Crystal; System; Theory; Remark; Result
an O vacancy near the interface of SiO2 on the polar faces of 4H-SiC (model 3); 0.7 Å into the amorphous SiO2 from interface 1, the Si face, (0001), of 4H-SiC against SiO2, total charge 0, reaction: among the atoms of Si-Si + H2, a step that breaks H-H and forms Si-H and Si-H; HSE06; "one path at one site in one model; a more direct path may be much lower; not checked against measurements"; "ΔE‡ (forward) 1.25 eV; reverse energy barrier 3.28 eV"
a regular Si-O bond near the interface of SiO2 on GaN(1-100); 1.3 Å into the amorphous SiO2 from interface 1, total charge 0, reaction: Si-O + H2O → Si-OH + H-O; RPBE; "one path at one site in one model; the bonds that change differ from those named; may include a change elsewhere in the stack; not checked against measurements"; "ΔE‡ (forward) 2.14 eV; reverse energy barrier 1.99 eV; total-energy change from initial to final state 0.15 eV"
regular O site near the interface between amorphous In₃GaZn₂O₈ and amorphous Al₂O₃ on top of it; 2.0 Å into the amorphous Al2O3 from interface 1, total charge +1, reaction: O-H → H on another O, sought towards the channel's middle; HISS; "one path at one site in one model; not checked against measurements"; "ΔE‡ (forward) 1.22 eV; reverse energy barrier 1.64 eV; total-energy change from initial to final state -0.41 eV"
a Si dangling bond (backed by two Si and one O) near the interface of HfO2/SiO2 on Si(001) (model 2); 0.5 Å into the Si from interface 1, the upper (001) face of Si against SiO2, total charge 0, reaction: Si• + H2O → Si-OH + H; HISS; "one path at one site in one model; the released atom ends up bonded, not free; not checked against measurements"; "ΔE‡ (forward) 0.55 eV; reverse energy barrier 2.33 eV; total-energy change from initial to final state -1.77 eV"
•N≡Ga3 center near the Si₃N₄ interface with polar Al₀.₂₅Ga₀.₇₅N surfaces; 0.9 Å into the Al0.25Ga0.75N from interface 2, the N face, (000-1), of Al0.25Ga0.75N against Si3N4, total charge 0, reaction: N-H → bare N + H on a nearby anion; HSE06; "one path at one site in one model; not checked against measurements"; "ΔE‡ (forward) 0.46 eV; reverse energy barrier 0.34 eV; total-energy change from initial to final state 0.12 eV"
unsaturated Ga bond with As_2O back-bonds near the interface of Al₂O₃ on cation-terminated In₀.₅Ga₀.₅As(001); 0.5 Å into the In0.5Ga0.5As from interface 1, the upper cation-terminated (001) face of In0.5Ga0.5As against Al2O3, total charge 0, reaction: Ga-H + H2O → Ga-OH + H2; r2SCAN+rVV10; "one path at one site in one model; not checked against measurements"; ΔE‡ (forward) 1.18 eV
•Si≡O_3 centre near the Si(001)/SiO₂ interface (model 2); 2.6 Å into the amorphous SiO2 from interface 1, total charge 0, reaction: Si-Cl + H2O → Si-OH + HCl; r2SCAN; "one path at one site in one model; not checked against measurements"; "ΔE‡ (forward) 1.13 eV; reverse energy barrier 1.55 eV; total-energy change from initial to final state -0.42 eV"
near-interface Ge dangling bond with two Si and one Ge back-bonds at SiO₂ on strain-relaxed Si₀.₂₅Ge₀.₇₅(001); 0.9 Å into the Si0.25Ge0.75 from interface 1, total charge 0, reaction: Ge• + HF → Ge-F + H; r2SCAN+rVV10; "one path at one site in one model; the released atom ends up bonded, not free; an end point may not be fully relaxed; not checked against measurements"; ΔE‡ (forward) 1.17 eV
Ge dangling bond with mixed back-bonding (two O, one Ge) near GeO₂-covered Ge(001), model 2; 1.1 Å into the amorphous GeO2 from interface 1, total charge 0, reaction: Ge-H → bare Ge + H on a nearby anion; HISS; "one path at one site in one model; an end point may not be fully relaxed; not checked against measurements"; ΔE‡ (forward) 1.36 eV